Calculated properties

DFT (LDA) predicts that the neutral silver vacancy (V_Ag) (site 2 of 4) in Cu3Ag5 [Cm] (Cu-rich limit, 32-atom supercell) (remark: doubtful: it includes the strain energy of another functional's geometry) has an E_form of 1.64 eV.

DFT-PBEsol gives a neutral molybdenum antisite on the niobium site (Mo_Nb) (next to 4 Mo and 4 W) in MoW2Nb3 [P4mm] (24-atom cell, chemical potentials of the pure elements) an E_form of 0.05 eV.

r2SCAN+D3(BJ)-ATM gives a neutral native fluorine interstitial (F_i) in KRb4F5 [Immm] (30-atom cell, chemical potentials of the pure elements) (remark: doubtful: it includes the strain energy of another functional's geometry) an E_form of 0.26 eV.

BLYP gives a neutral native zirconium interstitial (Zr_i) in MoZr2SnS8 [C2/m] (24-atom cell, chemical potentials of the pure elements) an E_form of -3.03 eV.

DFT-r2SCAN gives the neutral aluminum vacancy (V_Al) in Al3Np [Pm-3m] (Al-rich limit, 32-atom supercell) (remark: doubtful: it includes the strain energy of another functional's geometry) an E_form of 1.24 eV.

rSCAN predicts that the neutral molybdenum vacancy (V_Mo) in a sheet of MoWS4 (24-atom cell, chemical potentials of the pure elements) (remark: doubtful: it includes the strain energy of another functional's geometry) has an E_form of 7.41 eV.

DFT-r2SCAN gives a neutral Sr vacancy (9-fold site) in Sr3Cu2Ge3 [Cmcm] (32-atom cell, from the pure elements) an E_form of 2.65 eV.

DFT-r2SCAN gives a neutral tin antisite on the zinc site (Sn_Zn) (site 2 of 3) in SnZn3CdO6 [R3m] (33-atom cell, chemical potentials of the pure elements) an E_form of -0.11 eV.